Computed values

crystal  system  theory  remark  result
H-covered Si(001)-2×1 with unrebonded SB steps  reaction SiH4(g) + H* → SiH3* + H2(g) (exchange with a surface group; the molecule's Si atom gives one of its own H atoms to the leaving group, and takes the surface's) at a surface Si atom at a step's edge, 4.73 nm² cell  HSE06-D3(BJ)//r2SCAN+rVV10  not checked against measurements  E_ads of the unreacted molecule (negative = bound) -0.27 eV; overall reaction energy, from separated reactants to separated products -0.15 eV; ΔE_rxn from the separated reactants to the adsorbed products, prior to desorption -0.20 eV; product desorption energy 0.05 eV
α-cristobalite SiO2(101) with 4.9 single silanols per nm²  etch step (*O)3Si(CH3) + HF(g) → (*O)3SiF + CH4(g) (HF replacing CH3), 1.63 nm² cell  rev-vdW-DF2//r2SCAN+rVV10  not checked against measurements  adsorption energy ΔE_ads of the unreacted species (more negative = more strongly bound) -0.57 eV; energy of the separated products relative to the separated reactants -1.26 eV; overall reaction energy at the best site identified (reactants and products both separated) -1.37 eV; ΔE (separated reactants → adsorbed products) -1.34 eV; desorption energy of the gas-phase product 0.07 eV